| Crystal | Symmetry | Method | Remark | Harmonic mean of the directional hole effective masses [m0] |
|---|---|---|---|---|
| Br₆PRb | No. 12 | DFT (PBEsol) | doubtful: the gap is so narrow that the bands may be inverted | 0.758 |